HfS (P6<sub>3</sub>/mmc) by hybrid DFT (HSE06) => average volume per atom 16.8 Å3/atom
In4Al3P6As (R3m) by SCAN+rVV10 => average volume per atom 23.5 Å3/atom
Sn<sub>2</sub>HfGeO<sub>8</sub> (C2/m) by DFT (r2SCAN) => transverse acoustic velocity v<sub>T</sub> in polycrystalline form 3.831 km/s, Θ<sub>D</sub> (elastic) 563.9 K
LiAsN<sub>2</sub> (I-42d) by PET-MAD-S 1.6 (machine-learned potential) => VRH shear modulus G 65.54 GPa, polycrystalline Young's modulus (Hill) 163.7 GPa, second-order elastic constant C<sub>11</sub> 178.9 GPa, second-order elastic constant C<sub>12</sub> 40.39 GPa, second-order elastic constant C<sub>13</sub> 98.72 GPa, second-order elastic constant C<sub>33</sub> 152.6 GPa
YIn<sub>2</sub>Sc<sub>2</sub>N<sub>5</sub> (R3m) by PET-OMAD-S+D3(BJ) (machine-learned potential) => average volume per atom 12.0 Å3/atom
Tl2PdCl3Br (Amm2) by hybrid DFT (HSE06) => computed bandgap energy 2.26 eV
ordered Mg<sub>0.4</sub>Cd<sub>0.2</sub>Zn<sub>0.4</sub>S (I-4m2) by DFT (r2SCAN) => computed bandgap energy 2.81 eV
Ni<sub>2</sub>PtFeN (P4/mmm) by DFT-PBEsol (remark: not the ground state) => near-Fermi-level density of states (DOS, window half-width ≈ 0.4 eV) 1.058 states/eV per atom, VRH shear modulus G 85.23 GPa, polycrystalline Young's modulus (Hill) 229.6 GPa, second-order elastic constant C<sub>11</sub> 398.8 GPa, second-order elastic constant C<sub>12</sub> 184.0 GPa, second-order elastic constant C<sub>13</sub> 175.1 GPa